Simulation summary

m-hafnia, pair made of an oxygen vacancy and strontium substituting for hafnium, on the O site with 3 Hf neighbours at a mean 2.08 Å, net spin 1 μB at charge +1 and 0 μB at charge 0 by HISS (remark: one charge is never the lowest (negative U)) -> mass-weighted displacement ΔQ between the charge states (+1/0) 3.47 amu^½ Å, largest displacement of an atom between the charge states (+1/0) 0.24 Å